DFT results

Ti5SiCN3 [Imm2]; PET-MAD-S 1.6 (machine-learned potential) (remark: doubtful: the cell and its end members may not have kept one structure); mixing enthalpy with respect to Immm Ti5C2N3 and Immm Ti5Si2N3: 153.0 meV per atom